Simulation summary

Task: estimate the r2SCAN+rVV10 result for RhCo₃Ni [Imm2, No. 44] (remark: doubtful: it includes the strain energy of another functional's geometry).
Answer: ΔH_mix relative to RhCo₄ (Immm) and RhNi₄ (Immm) 0.255 meV per atom